First-principles data

With DFT-r2SCAN, we obtain for rhombohedral sodium magnesium fluoride (NaMgF3) [R3c] an optical dielectric constant of 1.89, a wavenumber of the softest optical phonon of 89 cm-1, a highest Γ-point phonon frequency including LO–TO splitting of 600 cm-1 and a polar coupling factor 1/ε(∞) − 1/ε(0) of 0.394.
With DFT-r2SCAN, we obtain for matlockite (PbClF) [P4/nmm] an optical dielectric constant of 4.29, a wavenumber of the softest optical phonon of 43 cm-1 and a highest Γ-point phonon frequency including LO–TO splitting of 352 cm-1.
Calculations on orthorhombic actinium fluoride (AcF3) [Pmmn] with DFT-PBEsol yield an optical dielectric constant of 3.05, a min. optical phonon freq. (Γ point) of 93 cm-1, a highest Γ-point phonon frequency including LO–TO splitting of 437 cm-1, a width of the negative-permittivity region between 30 and 330 cm⁻¹ of 144 cm-1 and a lowest polar phonon frequency of 124 cm-1.
Calculations on AgScSe2 [R-3m] with DFT-r2SCAN yield an optical dielectric constant of 9.35.
With DFT-r2SCAN, we obtain for trigonal K2Li(BF4)3 [P-3c1] an optical dielectric constant of 1.75.
With DFT-r2SCAN, we obtain for Ca3Mg3Te2O12 [R3] an optical dielectric constant of 3.38, a min. optical phonon freq. (Γ point) of 105 cm-1, a highest Γ-point phonon frequency including LO–TO splitting of 782 cm-1 and an average polar-mode frequency ⟨ω⟩ of 224 cm-1.
Calculations on tetragonal K2ZnGeS4 [I-4] with DFT-r2SCAN yield an optical dielectric constant of 4.32, a min. optical phonon freq. (Γ point) of 62 cm-1, a highest Γ-point phonon frequency including LO–TO splitting of 415 cm-1 and an average polar-mode frequency ⟨ω⟩ of 97 cm-1.
Calculations on wolframite-type GaTaO4 with DFT-r2SCAN yield an optical dielectric constant of 4.63, a min. optical phonon freq. (Γ point) of 116 cm-1 and a highest Γ-point phonon frequency including LO–TO splitting of 841 cm-1.
Calculations on hexagonal SiO2 [P6/mmm] with DFT-HSE06 yield an optical dielectric constant of 1.94, a min. optical phonon freq. (Γ point) of 56 cm-1 and a highest Γ-point phonon frequency including LO–TO splitting of 1310 cm-1. As measured, SiO2 (α-quartz, P3121) has an electronic permittivity of 2.4.
With DFT-r2SCAN, we obtain for monoclinic SbBO3 [P2_1] an optical dielectric constant of 3.66.
Calculations on tetragonal cesium lutetium gallium fluoride (CsLuGaF7) [P4mm] with DFT-r2SCAN yield an optical dielectric constant of 2.12, a min. optical phonon freq. (Γ point) of -70 cm-1 and a highest Γ-point phonon frequency including LO–TO splitting of 693 cm-1.
Calculations on orthorhombic MgTiO(PO4)F [P2_12_12_1] with DFT-PBEsol yield an optical dielectric constant of 3.91, a min. optical phonon freq. (Γ point) of 95 cm-1, a highest Γ-point phonon frequency including LO–TO splitting of 1089 cm-1, a static birefringence Δn(0) of 1.80 and a lowest polar phonon frequency of 119 cm-1.
Calculations on rhombohedral ordered Rb0.25Na0.75MgF3 [R3] with DFT-r2SCAN yield an optical dielectric constant of 1.96, a wavenumber of the softest optical phonon of 61 cm-1, a highest Γ-point phonon frequency including LO–TO splitting of 580 cm-1 and a vibrational frequency of sodium moving in phase with its own copies of 160 cm-1.
Calculations on rhombohedral ordered Hg0.5Cd0.5S [R-3m] with DFT-r2SCAN yield an optical dielectric constant of 6.14.
With DFT-r2SCAN, we obtain for tetragonal barium strontium titanium oxide (BaSrTiO4) [I4mm] an optical dielectric constant of 4.66, a min. optical phonon freq. (Γ point) of 47 cm-1, a highest Γ-point phonon frequency including LO–TO splitting of 657 cm-1 and a lowest polar phonon frequency of 47 cm-1.
With DFT-r2SCAN, we obtain for orthorhombic ordered K0.5Li0.5Br [Cmc2_1] an optical dielectric constant of 2.61, a min. optical phonon freq. (Γ point) of 40 cm-1, a highest Γ-point phonon frequency including LO–TO splitting of 368 cm-1 and an average polar-mode frequency ⟨ω⟩ of 72 cm-1.
Calculations on tetragonal leucite (KAlSi2O6) with DFT-r2SCAN yield an optical dielectric constant of 2.29. Measurements on it find an electronic permittivity of 2.27 (leucite, above 10^12 Hz).
With DFT-r2SCAN, we obtain for Li4Sr3Si2N6 [C2/m] an optical dielectric constant of 4.69, a min. optical phonon freq. (Γ point) of 44 cm-1, a highest Γ-point phonon frequency including LO–TO splitting of 913 cm-1 and an average polar-mode frequency ⟨ω⟩ of 75 cm-1.
Calculations on rhombohedral lanthanum silver oxide (LaAgO2) [R-3m] with DFT-r2SCAN yield an optical dielectric constant of 4.48, a min. optical phonon freq. (Γ point) of 84 cm-1 and a highest Γ-point phonon frequency including LO–TO splitting of 615 cm-1.
With DFT-r2SCAN, we obtain for hexagonal HgMo3Te2Se4 [P-6m2] an optical dielectric constant of 13.97.
Calculations on orthorhombic lithium titanium oxide (Li2TiO3) [Pmmn] with DFT-HSE06 yield an optical dielectric constant of 4.20, a min. optical phonon freq. (Γ point) of 62 cm-1 and a highest Γ-point phonon frequency including LO–TO splitting of 879 cm-1.
With DFT-r2SCAN, we obtain for monoclinic RhTeCl [C2/m] an optical dielectric constant of 9.92.
With DFT-HSE06, we obtain for cubic perovskite CsMgF3 an optical dielectric constant of 2.32, a min. optical phonon freq. (Γ point) of 149 cm-1 and a highest Γ-point phonon frequency including LO–TO splitting of 427 cm-1.
Calculations on orthorhombic calcium tantalum nitride (CaTa2N4) [Pnma] with DFT-r2SCAN yield an optical dielectric constant of 9.52, a min. optical phonon freq. (Γ point) of -50 cm-1 and a highest Γ-point phonon frequency including LO–TO splitting of 799 cm-1.
Calculations on monoclinic K5Ti3O6F5 [P2_1] with DFT-r2SCAN yield an optical dielectric constant of 3.31.
With DFT-r2SCAN, we obtain for trigonal sodium barium lutetium fluoride (NaBaLuF6) [P312] an optical dielectric constant of 2.02, a min. optical phonon freq. (Γ point) of 54 cm-1 and a highest Γ-point phonon frequency including LO–TO splitting of 483 cm-1.
Calculations on rhombohedral bismuth scandium indium oxide (Bi2ScInO6) [R3] with DFT-r2SCAN yield an optical dielectric constant of 5.37, a min. optical phonon freq. (Γ point) of 76 cm-1, a highest Γ-point phonon frequency including LO–TO splitting of 645 cm-1 and an average polar-mode frequency ⟨ω⟩ of 125 cm-1.
With DFT-PBEsol, we obtain for tetragonal cesium scandium oxide (CsScO2) [I-42d] an optical dielectric constant of 3.57, a min. optical phonon freq. (Γ point) of 54 cm-1, a highest Γ-point phonon frequency including LO–TO splitting of 745 cm-1 and an average polar-mode frequency ⟨ω⟩ of 75 cm-1.
Calculations on monoclinic Li2LaO2(OH) [P2_1/m] with DFT-r2SCAN yield an optical dielectric constant of 3.25, a min. optical phonon freq. (Γ point) of 100 cm-1 and a highest Γ-point phonon frequency including LO–TO splitting of 3758 cm-1.
Calculations on tetragonal ordered K0.5Na0.5B5C [I4mm] with DFT-r2SCAN yield an optical dielectric constant of 5.61, a min. optical phonon freq. (Γ point) of 134 cm-1 and a highest Γ-point phonon frequency including LO–TO splitting of 1316 cm-1.
With DFT-r2SCAN, we obtain for NaCu2NbS4 [P-42m] an optical dielectric constant of 4.39.
With DFT-r2SCAN, we obtain for tetragonal YCuOS [P4/nmm] an optical dielectric constant of 6.47.